When L12-ordered CoPt3 is calculated with PET-OMat-S (machine-learned potential), the formation energy is -0.07 eV per atom.
When tetragonal RbPb2F5 in I4/mmm, no. 139 is calculated with r²SCAN+rVV10, the formation energy is -2.70 eV per atom.
We ran r2SCAN on trigonal CsSrBiBr6 in P-31c, no. 163 and found that its formation energy is -1.77 eV per atom.
We ran PBEsol on hexagonal MgCdZnS3 in P63mc, no. 186 and found that its formation energy is -0.94 eV per atom.
We ran r2SCAN on monoclinic In2Al4AsPSb4 in Cm, no. 8 and found that its formation energy is -0.27 eV per atom.
When RuSi in Fm-3m is calculated with PET-OMat-S (machine-learned potential), the formation energy is 0.04 eV per atom. When RuSi (phase not stated) is measured, the formation enthalpy is -67 kJ/mol (298 K).
We ran PBEsol on orthorhombic Ti5Ir6Al in Immm, no. 71 and found that its formation energy is -0.90 eV per atom.
When monoclinic Cu2HgSiS3Se in Cm, no. 8 is calculated with LDA, the formation energy is -0.47 eV per atom.
We ran PBEsol on Mg3CdZn2Se6 in Cm and found that its formation energy is -0.91 eV per atom.
We ran r2SCAN on tetragonal GdAgOSe in P4/nmm, no. 129 and found that its formation energy is -2.13 eV per atom.
We ran LDA on CaTl2Bi2 in I4/mmm (remark: doubtful: it includes the strain energy of another functional's geometry) and found that its formation energy is -0.24 eV per atom.
We ran PET-MAD-S 1.6 (machine-learned potential) on orthorhombic Cu2CdSnTe4 in Aem2, no. 39 and found that its formation energy is -0.23 eV per atom.
We ran MS0 on trigonal ordered In2.5Al0.5P2Bi in P3m1, no. 156 (remark: doubtful: it includes the strain energy of another functional's geometry) and found that its formation energy is -0.15 eV per atom.
When MnPt7 in Cmmm is calculated with PET-OMat-S (machine-learned potential), the formation energy is -0.19 eV per atom.
We ran rev-vdW-DF2 on monoclinic VSnNbS6 in Cm, no. 8 and found that its formation energy is -0.86 eV per atom.
We ran GAM on monoclinic ordered GeZnS1.5Te0.5 in Cm, no. 8 (remark: doubtful: it includes the strain energy of another functional's geometry) and found that its formation energy is -0.11 eV per atom.
We ran r2SCAN on orthorhombic ordered Li0.5Na0.5TaS3 in Amm2, no. 38 and found that its formation energy is -1.07 eV per atom.
When WAlS4 in Pmmm is calculated with PBEsol, the formation energy is -0.58 eV per atom.
We ran MS-B86bl on Mg6Pd8SbAs in P2/m (remark: doubtful: it includes the strain energy of another functional's geometry) and found that its formation energy is -0.68 eV per atom.
When monoclinic Cu8Ag3 in C2/m, no. 12 is calculated with SevenNet-0 (machine-learned potential), the formation energy is 0.09 eV per atom.
We ran optB88-vdW on WPtS2Se2 in Cm (remark: doubtful: it includes the strain energy of another functional's geometry) and found that its formation energy is -0.37 eV per atom.
When triclinic Zn2In2GaGe in P-1, no. 2 (33% unlike-species pairs, P-1 ordering) is calculated with HSE06 (remark: doubtful: it includes the strain energy of another functional's geometry), the formation energy is 0.11 eV per atom.
We ran r2SCAN on O1-nickel dioxide in P-3m1, no. 164 (P-3m1 before relaxation) (remark: doubtful: it includes the strain energy of another functional's geometry) and found that its formation energy is -0.85 eV per atom.
When tetragonal Sr2Pt3LiSb4 in P-4m2, no. 115 is calculated with r²SCAN+SOC, the formation energy is -0.86 eV per atom.
When Hf2TiCr3C2 in P3m1 is calculated with PET-OMat-S (machine-learned potential), the formation energy is -0.09 eV per atom.
We ran PET-OMat-S (machine-learned potential) on orthorhombic CaFeGe2 in Cmcm, no. 63 (remark: doubtful: it relaxed to a cell whose proportions differ from the given one's by over 8%) and found that its formation energy is -0.31 eV per atom.
We ran MACE-MPA-0+D3(BJ) (machine-learned potential) on triclinic As4SO7 in P-1, no. 2 and found that its formation energy is -1.15 eV per atom.
We ran LDA on orthorhombic HfTa3Nb4 in Cmmm, no. 65 (remark: doubtful: it includes the strain energy of another functional's geometry) and found that its formation energy is 0.06 eV per atom.
When VCu in P4/mmm is calculated with PBEsol, the formation energy is 0.12 eV per atom.
When rhombohedral ordered In0.6Ga0.4As0.4Sb0.6 in R3m, no. 160 is calculated with SevenNet-l3i5 (machine-learned potential), the formation energy is -0.13 eV per atom.
We ran PBEsol on monoclinic Ge3STe2 in Cm, no. 8 and found that its formation energy is -0.14 eV per atom.
We ran MACE-MPA-0 (machine-learned potential) on thortveitite-type scandium pyrogermanate and found that its formation energy is -2.71 eV per atom.